Os2 U1 [P63/mmc, no. 194], (10-10)-oriented surface, 4.7 Å thick film by HSE06 hybrid DFT (remark: doubtful: it includes the strain energy of another functional's geometry) → γ_surf 2.56 J m⁻²
V-phase Sc2AlSi2, (1 0 0)-oriented surface, 13.1 Å thick film by r2SCAN meta-GGA → γ_surf 1.53 J m⁻²
As1 Hf1 Rh1 [Pnma, no. 62], (0 1 0)-oriented surface, 7.8 Å thick film by r2SCAN meta-GGA → γ_surf 1.97 J m⁻²
Co1 Si1 [P21/c, no. 14], (0 0 1)-oriented surface, 9.0 Å thick film by HSE06 hybrid DFT (remark: doubtful: it includes the strain energy of another functional's geometry) → γ_surf 2.05 J m⁻²
Sr2CaAu [Pnma], (001) surface, 10.7 Å film by r2SCAN meta-GGA → γ_surf 0.60 J m⁻²
Cu1 Lu1 Si1 [P63/mmc, no. 194], (11-20)-oriented surface, 4.1 Å thick film by optB88-vdW (remark: doubtful: it includes the strain energy of another functional's geometry) → γ_surf 1.56 J m⁻²
C2 Hf2 Ti1 [C2/m, no. 12], (0 1 0)-oriented surface, 9.2 Å thick film by r2SCAN+SOC (remark: doubtful: it includes the strain energy of another functional's geometry) → γ_surf 1.83 J m⁻²
Al2 Cu1 Ni2 Pt1 [P4mm, no. 99], (1 1 0)-oriented surface, 4.1 Å thick film by GGA-PBEsol → γ_surf 1.72 J m⁻²